{"formula": "ZnSiO3(11-20) surface", "sg": "R3m, no. 160", "case": "slab thickness = 6.3 Å", "xc": "DFT-r2SCAN", "ionization potential [eV]": 6.6}
{"formula": "BiAlO3", "case": "(100) film, about 8 Å thick (on the ordered crystal's own axes), with La for the outermost Bi", "xc": "DFT-r2SCAN", "ionization potential [eV]": 5.8}
{"formula": "LiCNS(010) surface", "sg": "Pnma, no. 62", "case": "slab thickness = 5.4 Å", "xc": "DFT-r2SCAN", "remark": "doubtful: the cells may differ in a second way, such as a distortion that only some of them made, so their differences needn't come from the stated change", "ionization potential [eV]": 6.7}
{"formula": "SrLaNiO4(100) surface", "sg": "I4mm, no. 107", "case": "slab thickness = 3.8 Å", "xc": "DFT-r2SCAN", "ionization potential [eV]": 4.0}
{"formula": "MnPbTeO6(11-20) surface", "sg": "P312, no. 149", "case": "slab thickness = 10.2 Å", "xc": "DFT-HSE06", "remark": "not the ground state", "ionization potential [eV]": 7.5}
{"formula": "Tl2TiO3(100) surface", "sg": "Pnma, no. 62", "case": "slab thickness = 6.3 Å", "xc": "DFT-r2SCAN", "ionization potential [eV]": 5.4}
{"formula": "Bi5SbS3Te6", "case": "neutral vacancy on the S sublattice (V(S)) (site 2 of 3) in a sheet, supercell of 30 atoms", "xc": "DFT-PBEsol", "remark": "doubtful", "ionization potential [eV]": 4.8}
{"formula": "GaAl2PSb2(100) surface", "sg": "Imm2, no. 44", "case": "slab thickness = 6.3 Å", "xc": "DFT-PBEsol", "ionization potential [eV]": 5.1}